r2SCAN run on tetragonal AgTlGeSe₄ (I4̄, tetragonal), on the lattice of AgInGeSe4 finished: calculated Eg^dir = 0.629 eV
SOGGA11-X run on orthorhombic ordered Cs₀.₇₅K₀.₂₅I (Cmmm, orthorhombic) finished: highest Γ-point phonon frequency of the simulation cell = 87.91 cm-1
PBEsol run on double perovskite Sr₂AlTaO₆, +2.4% uniaxial strain along [001] (remark: without LO-TO splitting) finished: maximum zone-center phonon frequency (no LO-TO splitting) = 851 cm-1
r2SCAN+SOC run on tetragonal YPt₂Li (I4/mmm, tetragonal) finished: volume = 17.4 Å³/atom